Calculations on Ta₂VFe₃ (R3̄m) with r²SCAN (remark: doubtful) yield a bulk elastic modulus of 188 GPa.
Calculations on Cd₃NbAu₄ (P4/mmm) (same cell size and shape as Mg₃NbAu₄) with HSE06 yield a bulk elastic modulus of 146 GPa.
With PET-OMat-S (machine-learned potential), we obtain for NaLaTl2I6 (R3) a bulk elastic modulus of 11 GPa.
Calculations on NaZn2AlSe4 (I-42m) with r²SCAN yield a bulk elastic modulus of 52 GPa.
With PET-OMAD-S (machine-learned potential), we obtain for RbBeSb (P6₃/mmc) a bulk elastic modulus of 32 GPa.
With HSE06, we obtain for lanthanum orthoarsenate (I4₁/amd) (same cell size and shape as LaVO₄) a bulk elastic modulus of 105 GPa.
Calculations on Hf5Fe4Au (P4/mmm) with MACE-MPA-0 (machine-learned potential) yield a bulk elastic modulus of 139 GPa.
Calculations on Pt₂Pd₂Co₅ (C2/m) with MACE-MPA-0 (machine-learned potential) yield a bulk elastic modulus of 203 GPa.